First-principles data

We ran r²SCAN on r²SCAN+rVV10 geometries on an F atom (bonded to Zr of the surface; accepting an H bond from O; one of 2 alike) of reacted F2 (split into 2 × F (on Zr)) on ZrO₂(-111) (monoclinic, hydroxylated, bridging OH at 4.5 nm⁻²) (coverage 0.75 per nm²) (remark: other products may be lower) and found that its atoms-in-molecules (AIM) charge on F in the ground state is -0.75 e, its q_Bader(F) with the core hole (hole charge included) is 0.00 e, its adsorbate's uptake of Bader electrons in response to core ionisation (overstates the charge transfer) is 0.25 and its CLS_max − CLS_min for F 1s over like atoms (initial state) is 0.10 eV.

When randomly distributed P_Si substitutional defects in Si2 Ti1 in Fddd, #70 (2.9 per 100 lattice sites, or 4% of the Si sites, atoms at rest, averaged over directions) is calculated with r²SCAN + Kubo-Greenwood on PBEsol geometries (remark: not checked against measurements; the extrapolation to zero broadening is over 20% unsure; may be somewhat high, as the method gives the perfect crystal a resistivity too), the residual (zero-temperature) resistivity is 5.1 μΩ-cm and the residual resistivity per unit defect concentration is 1.8 μΩ cm per % of sites.

When the reaction Si-CH3 + HCl → Si-Cl + CH4 of one molecule with one Si-CH3 bond in non-crystalline SiC hydrogenated to 42 at.% H (cell formula Si₄₀C₄₄H₆₀) (at one 1.88 Å bond picked for a low transition state and as typical, with the attacked Si bonded to 4 C, and the leaving C to 3 H and 1 Si at angles of 106°, 108° and 120° to the bond, before the molecule comes) is calculated with r²SCAN+rVV10 (remark: the glass is a bond-switching model), the net Bader charge of the silicon atom under attack is 2.78 e and the Bader charge q(C) of the leaving atom is -0.73 e.

When O at the Σ11 (113) symmetric tilt boundary about [1-10] in fcc Ir (substituting for Ir, 1.17 solute atoms per nm²) is calculated with LAK + Landauer transport (remark: the same calculation in r2SCAN missed its lab check on pure metals' clean boundaries; may not be converged), the additional specific resistance due to the solute is 0.077 fΩ m², the AR is 0.377 fΩ m², the mean electron reflection probability is 43.0 % and the Landauer conductance per unit area is 1.141 ×10¹⁵ S/m².

We ran optB88-vdW//r²SCAN+rVV10 on (cyclopentadienyl)tris(dimethylamido)hafnium adsorbed on a full inhibitor layer of trimethoxy(propyl)silane (bound by Si(nPr)(OMe)3 + H* → SiC5H13O2* + CH4O; 2.5 per nm²), less one molecule per cell, on amorphous HfO₂ surface with an OH density of 6.7 nm⁻² (1.19 nm² cell) (remark: not checked against measurements; one patch of a glass that a learned potential made) and found that its molecular E_ads, negative for exothermic adsorption is -1.33 eV.

When an In atom (bonded to 6 O at 2.10 to 2.31 Å) in a-InGaZnO (In:Ga:Zn = 3:1:2) (defect-free, quenched sample 5) is calculated with r²SCAN (remark: such values missed their lab check, which had only other elements; a learned potential made the glass), the ¹¹⁵In NMR quadrupolar coupling parameter C_Q is 210 MHz and the asymmetry ηQ of the quadrupole coupling tensor is 0.28.

We ran r²SCAN+rVV10 on dicobalt hexacarbonyl tert-butylacetylene adsorbed on bare cubic TaN(100), distorted (coverage 0.65 per nm², intact) (remark: a lower magnetic state wasn't used; partly dissociated, with a bond stretched by over 18%; the thin slab distorts; the surface is metastable, as it has a lower form) and found that its energy cost of deforming the surface to its adsorbed geometry is 3.87 eV, its adsorbate preparation energy is 4.34 eV, its interaction energy between the distorted adsorbate and distorted surface is -13.55 eV and its E_ads,nl (nonlocal dispersion part of the adsorption energy) is -1.14 eV.

When interstitial hydrogen in amorphous indium gallium zinc oxide (In:Ga:Zn = 10:1:1) (mean over samples) is calculated with r²SCAN + transition-state theory (remark: a learned potential made the glass; the activation energy is too high, to judge by measurements), the Arrhenius Ea of defect diffusivity D, charge +1, 100–400 °C is 1.33 eV.